Sb3As5Se12 (Pm)
functional: rev-vdW-DF2
hole mass (harmonic mean over directions): 0.432 m_e
energy of mixing from Sb2Se3 and As2Se3 in the Pnma structure: 12.33 meV/atom

VNICl3 (P-1), 2D sheet, 2-layer slab
functional: HISS
remark: doubtful
hole mass (harmonic mean over directions): 1.630 m_e

NbTaSnO6 (Cm)
functional: DFT-PBEsol
hole mass (harmonic mean over directions): 1.850 m_e

La2GeI2 (R-3m)
functional: rVV10
remark: doubtful
hole mass (harmonic mean over directions): 0.443 m_e

GaNbO4 (I41md)
functional: DFT-r2SCAN
hole mass (harmonic mean over directions): 1.877 m_e

YS2 (C2/m)
functional: r²SCAN+SOC
hole mass (harmonic mean over directions): 1.201 m_e

OsMo2Te4 (P-1)
functional: DFT-HSE06
hole mass (harmonic mean over directions): 0.464 m_e

Sn3ZrS7Se (Pm), 2D sheet, 2-layer slab
functional: rVV10
remark: doubtful: the gap is so narrow that the bands may be inverted
hole mass (harmonic mean over directions): 0.328 m_e

CrS2 (R3m), 2D sheet, 4-layer slab
functional: LAK
hole mass (harmonic mean over directions): 1.688 m_e

ZnCaPH (P63mc)
functional: DFT-PBEsol
hole mass (harmonic mean over directions): 0.391 m_e
shear modulus (Hill average): 50.20 GPa
Young's modulus (Hill average): 120.2 GPa
elastic constant C11: 144.4 GPa
elastic constant C12: 38.68 GPa

Zn3BeS4 (P-43m)
functional: DFT-r2SCAN
hole mass (harmonic mean over directions): 0.475 m_e
shear modulus (Hill average): 42.48 GPa
Young's modulus (Hill average): 109.2 GPa
elastic constant C11: 120.9 GPa
elastic constant C12: 66.60 GPa
elastic constant C44: 57.35 GPa

ZrRb2Cl4Br2 (C2/m)
functional: DFT (LDA)
hole mass (harmonic mean over directions): 2.753 m_e

In4TeS3 (Pm)
functional: DFT-r2SCAN
hole mass (harmonic mean over directions): 0.713 m_e
shear modulus (Hill average): 17.05 GPa
Young's modulus (Hill average): 41.00 GPa
highest zone-centre vibration of the computed cell: 317.9 cm⁻¹
Poisson's ratio (Hill average): 0.202
longitudinal speed of sound in a polycrystal: 2.965 km/s

RhInBr6 (C2)
functional: optB86b-vdW
remark: doubtful
hole mass (harmonic mean over directions): 2.069 m_e

SnAg2BeTeS3 (P1)
functional: BEEF-vdW
hole mass (harmonic mean over directions): 0.280 m_e
energy of mixing from BeAg2SnS4 and BeAg2SnTe4 in the I-4 structure: 18.05 meV/atom

PtKCsTe2 (Imm2)
functional: DFT-r2SCAN
remark: doubtful
hole mass (harmonic mean over directions): 0.977 m_e

La2SeF2Cl2 (R-3m)
functional: rVV10
hole mass (harmonic mean over directions): 0.975 m_e
shear modulus (Hill average): 22.98 GPa
Young's modulus (Hill average): 58.77 GPa
elastic constant C11: 126.7 GPa
elastic constant C12: 61.58 GPa

IrRbTe2 (R-3m)
functional: DFT-r2SCAN
remark: doubtful
hole mass (harmonic mean over directions): 1.110 m_e

Au4K2AsPSe8 (P222)
functional: PBEsol+D3
hole mass (harmonic mean over directions): 0.554 m_e

Rb6TeSF2 (Fm-3m)
functional: DFT-r2SCAN
hole mass (harmonic mean over directions): 1.081 m_e
shear modulus (Hill average): 13.16 GPa
Young's modulus (Hill average): 32.94 GPa
Poisson's ratio (Hill average): 0.252
longitudinal speed of sound in a polycrystal: 3.273 km/s
transverse speed of sound in a polycrystal: 1.885 km/s

Ca4BiTe2I (I4/mmm)
functional: DFT-PBEsol
hole mass (harmonic mean over directions): 0.361 m_e
shear modulus (Hill average): 21.78 GPa
Young's modulus (Hill average): 54.12 GPa
elastic constant C11: 86.87 GPa
elastic constant C12: 12.26 GPa

AgLaCs2I6 (P-3m1)
functional: DFT-PBEsol
hole mass (harmonic mean over directions): 1.040 m_e

Mo2SeTe3 (Cm), 2D sheet, 1 monolayer
functional: rVV10
hole mass (harmonic mean over directions): 0.743 m_e

Ba2SbAs3P2 (P1)
functional: DFT-r2SCAN
hole mass (harmonic mean over directions): 0.455 m_e
energy of mixing from BaAs2P and BaSb2P in the C2/m structure: 10.83 meV/atom